First-principles data

gallium mononitride, F_N-Mn_Ga, charge state +1, Cs symmetry; HSE06 at r²SCAN's lattice; average distance between the defect F atom and 3 neighboring Ga atoms: 2.162 Å